Computed values

## Ta2Se5 (#55), neutral Ta self-interstitial (Ta_i), 28-atom cell, Se-rich growth conditions
PET-OMat-S (machine-learned potential) results
formation energy E_f: 2.95 eV